DFT results

- cyclo[C(CH2)CHCHCHCH] adsorbed on Si-terminated PtSi(011) (axes b < a < c): rev-vdW-DF2 shortest bond from adsorbate C to surface Si 1.93 Å, longest C-C bond length within the adsorbate 1.48 Å
- gaseous GeBr3I, name: tribromoiodogermane: ωB97M-V//ωB97X-D3(BJ) (remark: not checked against measurements) adiabatic ionization energy 9.72 eV, adiabatic electron affinity 2.43 eV
- Pd4 cluster on Ru(0001), no chemical reaction with the support: r2SCAN+rVV10 (remark: this method missed its lab check; a larger cell may hold a lower, longer shape) energy of the heaped or upright form less the flat-lying form 1.65 eV
- the gas-phase dissociative ionization e⁻ + SiF(OMe)2 → SiF(OMe) + OCH3⁺ (rearranged) + 2 e⁻: r2SCAN-D4//ωB97X-D3(BJ) (remark: not checked against measurements) thermochemical threshold energy at 0 K 10.33 eV